First-principles data

When Be on Ta's site in amorphous TaB2 (mean over sites) is calculated with DFT (r2SCAN) (remark: a learned potential made the glass), the magnetic moment of Be is 0 μB and the distance from Be to its nearest atom is 2.00 Å.